{"formula": "non-crystalline Al2O3 carrying 7.2 fluorine atoms per nm² of surface", "case": "surface Al atom (bonded to F and 3 O, and to 2 F of the adsorbate; 3.4 Å below the adsorbate-free surface's top heavy atom) beside intact adsorbed WF6, adsorption density 0.90 nm⁻²", "xc": "r²SCAN on r²SCAN+rVV10 geometries", "remark": "one small patch, and a learned potential made the glass; the surface is metastable, as it has a lower form; a bond of the surface opens", "ground-state partial charge on Al from Bader analysis [e]": 2.53, "Al Bader charge (core-hole state, incl. hole charge) [e]": 3.04}